r²SCAN+U predicts that RbK₃Mn₂F₁₂ (P4̄m2, No. 115) has a hole mass (in the ab plane) of 9.4 m_e.
r²SCAN+rVV10 gives C₁₁H₁₀N₂O₂S₂ (P1̄, No. 2) a hole mass (at 16° from a) of 3.6 m_e and a hole mass (at 11° from [01−1]) of 13 m_e.
r2SCAN meta-GGA gives CsRb(BH₄)₂ (P3̄m1, No. 164) a hole mass (in the ab plane) of 5.9 m_e and a hole mass (along c) of 10 m_e.
r²SCAN+rVV10 gives RbCuPuS₃ (Cmcm, No. 63) a hole mass (along c) of 1.0 m_e, a hole mass (along a) of 5.3 m_e and a hole mass (along b) of 16 m_e.
r²SCAN+rVV10 predicts that CsIrTe2 (R3m) has a hole mass (in the ab plane) of 0.87 m_e and a hole mass (along c) of 4.0 m_e.
r²SCAN+U+rVV10 gives RbSrMnCl₅ (C2/c, No. 15) a hole mass (at 11° from the normal to the bc plane) of 1.9 m_e, a hole mass (along b) of 5.0 m_e and a hole mass (at 11° from c) of 5.9 m_e.
r2SCAN meta-GGA predicts that SrLaTa2O3N3 (P1) has a hole mass (at 8° from [111]) of 0.77 m_e, a hole mass (at 10° from [11−1]) of 1.6 m_e and a hole mass (along [1−10]) of 17 m_e.
r²SCAN+rVV10 gives ε-gallium monotelluride (P6̄m2, No. 187) a hole mass (in the ab plane) of 0.89 m_e and a hole mass (along c) of 0.12 m_e. In the lab, GaTe (monoclinic, C2/m) shows a hole mass of 1.34 m_e.
r²SCAN+rVV10 gives RbAlCl₄ (Pnma, No. 62) a hole mass (along b) of 1.9 m_e, a hole mass (along c) of 12 m_e and a hole mass (along a) of 36 m_e.
r²SCAN+U gives Cr(SO4)2 (P1) a hole mass (at 21° from the normal to the bc plane) of 5.7 m_e, a hole mass (at 12° from c) of 16 m_e and a hole mass (at 17° from the normal to the ac plane) of 19 m_e.
r²SCAN+U predicts that Sr₂UZrO₆ (P2₁/c, No. 14) has a hole mass (at 9° from a) of 14 m_e, a hole mass (along b) of 15 m_e and a hole mass (at 9° from the normal to the ab plane) of 28 m_e.
r2SCAN meta-GGA gives CaBeSiO₄ (Cm, No. 8) a hole mass (along b) of 1.0 m_e, a hole mass (at 4° from the normal to the ab plane) of 2.5 m_e and a hole mass (at 4° from a) of 5.4 m_e.